Calculated properties

Within HSE06 with spin–orbit coupling, holes in monoclinic AgAlTeSe in Cc is found to have a Seebeck coefficient (1e+18 cm⁻³ doping, 900 K) of 690 uV/K, a Seebeck coefficient (1e+19 cm⁻³ doping, 900 K) of 493 uV/K, a Seebeck coefficient (1e+20 cm⁻³ doping, 900 K) of 304 uV/K and a Seebeck coefficient (1e+21 cm⁻³ doping, 900 K) of 143 uV/K.